First-principles data

When a (10-11)-oriented AlCo2Rh3S6Se2 surface (space group R-3m, no. 166) is calculated with r2SCAN+rVV10, the surface energy σ is 1.3 J m⁻². We ran r²SCAN on a (010)-oriented ordered Cd0.5Zn0.5P2 surface (space group C2, no. 5) and found that its surface energy σ is 0.6 J m⁻². We ran r2SCAN+D4 on the (10-1) face of Ag(C3H4N2)2(BF4) (space group P-1, no. 2) (remark: perhaps lowered by a distortion) and found that its surface energy σ is 0.2 J m⁻². We ran r2SCAN+rVV10 on a (110)-oriented As3In4Te surface (space group I-42m, no. 121) and found that its surface energy σ is 0.6 J m⁻².